First-principles data

At the rev-vdW-DF2 level, the reaction Ir(C2H4)2(acac)* → Ir(CH3C(O)CC(CH3)O)(C2H4)2* + H* on Ir(211) precovered with 6.6 CH3 per nm² (1.82 nm² cell, acac: acetylacetonate) (remark: the barrier may be far too high, as the path may not begin at the reactant's lowest pose; DFT didn't follow the whole path) shows a length of the breaking C-H bond in the transition state of 1.48 Å, an imaginary frequency of the transition state (magnitude, rigid slab) of 627 cm⁻¹, a net Bader charge of the adsorbate at the transition state of -0.06 e and a ΔZPE‡ (forward) of -0.22 eV. According to rev-vdW-DF2, the surface reaction cyclo[C(CH₃)(O)CHCHCHCH](ads) → cyclo[C(CH₃)(O)CHCCHCH](ads) + H(ads) on Rh(100) has a length of the breaking C-H bond in the transition state of 1.70 Å, an imaginary frequency of the transition state (magnitude, rigid slab) of 795 cm⁻¹, a net Bader charge of the adsorbate at the transition state of -0.71 e and a ΔZPE‡ (forward) of -0.20 eV.